First-principles data

Within DFT (r2SCAN), Ir4Ni4Ge3Si5 [Pm] (+1.8% shear strain between [100] and [001]) is found to have a density of states within about 0.4 eV of the Fermi level of 0.307 states/eV per atom.
Janus SnSSe [P3m1, trigonal] (+2.4% (0001) biaxial strain, out-of-plane dimension fixed) was studied in PBE+D3(BJ), where its energy relative to the unstrained cell equals 11.71 meV/atom and its mean in-plane stress, positive in tension equals 3.079 GPa.
half-Heusler TiNiSi was studied in DFT (PBE), where its hole mass (harmonic mean over directions) equals 1.121 m_e, its shear modulus (Hill average) equals 93.70 GPa, its Young's modulus (Hill average) equals 235.0 GPa, its elastic constant C11 equals 267.0 GPa and its elastic constant C12 equals 105.1 GPa.
Within hybrid DFT (HSE06), SrTiO₃ [Amm2, orthorhombic] (in the BaTiO₃ lattice) is found to have a computed band gap of 3.9 eV. In experiments on unstrained SrTiO3 (Pm-3m), the band gap is 3.2 eV (298 K).
Rb2N2O3Se2S [Pm] (+1.6% biaxial strain in the (001) plane) was studied in MACE-MPA-0+D3(BJ) (machine-learned potential), where its volume equals 24 Å³ per atom.
WReSe₄ [P6̄m2, hexagonal] (at 1 GPa) was studied in DFT (LDA) (remark: doubtful: a missing or small moment may come from starting with too little spin, or none), where its density of states within about 0.2 eV of the Fermi level equals 0.503 states/eV per atom.
Within DFT (LDA), PbH₂ [Fm3̄m, cubic] is found to have a mean Fermi velocity of 7.149 10⁵ m/s.
Within DFT (PBE), Li₂Fe₃TeO₈ [P6₃mc, hexagonal] (+2.25% (0001) biaxial strain, out-of-plane dimension fixed) is found to have a computed band gap of 0.0 eV.